{"compound": "Sr2CaCl6", "space_group": "#12", "method": "r2SCAN meta-GGA", "formation energy [eV/atom]": -2.73}
{"compound": "cubic perovskite PbSnO3", "method": "DFT-LDA", "formation energy [eV/atom]": -1.64}
{"compound": "TaSn2PtS8", "space_group": "#156", "method": "rev-vdW-DF2", "formation energy [eV/atom]": -0.64}
{"compound": "Ba2CdO3", "space_group": "#139", "method": "DFT-LDA", "remark": "doubtful: it includes the strain energy of another functional's geometry", "formation energy [eV/atom]": -2.18}
{"compound": "K2LiP", "space_group": "#63", "method": "PET-MAD-S 1.6 (machine-learned potential)", "formation energy [eV/atom]": -0.50}
{"compound": "Ta3Ir3Ge2Si", "space_group": "#189", "method": "optB88-vdW", "remark": "doubtful: it includes the strain energy of another functional's geometry", "formation energy [eV/atom]": -0.38}
{"compound": "Sn4Cd2S3Te3", "space_group": "#6", "method": "r2SCAN meta-GGA", "remark": "doubtful: it includes the strain energy of another functional's geometry", "formation energy [eV/atom]": -0.36}
{"compound": "Mg2GaAl3O8", "space_group": "#160", "method": "GGA-PBEsol", "formation energy [eV/atom]": -2.87}